Computed values

| Crystal | System | Method | Remark | Result |
|---|---|---|---|---|
| bare Cu(111) | ordered monolayer of the phosphonic acid C11H26NO3P (R-PO(OH)2 → RPO3H* + ½ H2, R = 11-aminoundecyl), 3.64 molecules per nm², 1 per cell | optB88-vdW on rev-vdW-DF2 geometries | not checked against measurements | grafting energy per molecule from the vapour onto the ungrafted surface (favourable when negative) -2.75 eV |
| clean Ru(0001) | ordered monolayer of the phosphonic acid C12H11O3P (R-PO(OH)2 → RPO3H* + ½ H2, R = biphenyl-4-yl), grafting density 4.54 molecules/nm², 2 per simulation cell | rev-vdW-DF2 | not checked against measurements | grafting energy per molecule from the vapour onto the ungrafted surface (favourable when negative) -2.64 eV; area-normalized reaction energy with respect to the uncoated substrate and the vapor (negative values favorable) -12.0 eV/nm²; work function of the bare surface 5.38 eV |
| bare TiN(100) | ordered monolayer of the amine C18H39N (R-NH2 → RNH2*, R = octadecyl), 4.48 molecules per nm², 2 per cell | optB88-vdW on rev-vdW-DF2 geometries | not checked against measurements | grafting energy per molecule from the vapour onto the ungrafted surface (favourable when negative) -2.96 eV |
| bare α-Al2O3(0001) | ordered monolayer of the carboxylic acid C11H5F17O2 (R-COOH → RCOO* + H*, R = 1H,1H,2H,2H-perfluorodecyl, H* on a surface anion), 2.04 molecules per nm², 2 per cell | r2SCAN+rVV10 on rev-vdW-DF2 geometries | not checked against measurements; a surface atom has sunk, which raises the work function, and another form may be as low | grafting energy per molecule from the vapour onto the ungrafted surface (favourable when negative) -3.42 eV |
| bare m-HfO2(001) surface | ordered monolayer of the carboxylic acid C13H26O2 (R-COOH → RCOO* + H*, R = dodecyl, H* on a surface anion), grafting density 2.53 molecules/nm², 2 per simulation cell | rev-vdW-DF2 | not checked against measurements; includes a rearrangement of the surface | grafting energy per molecule from the vapour onto the ungrafted surface (favourable when negative) -3.43 eV; area-normalized reaction energy with respect to the uncoated substrate and the vapor (negative values favorable) -8.7 eV/nm² |
| clean Mo(110) | ordered monolayer of the phosphonic acid C10H6F17O3P (R-PO(OH)2 → RPO3* + H2, R = 1H,1H,2H,2H-perfluorodecyl), grafting density 3.58 molecules/nm², 1 per simulation cell | r2SCAN+rVV10 on rev-vdW-DF2 geometries | not checked against measurements | grafting energy per molecule from the vapour onto the ungrafted surface (favourable when negative) -4.31 eV; work function of the bare surface 4.76 eV |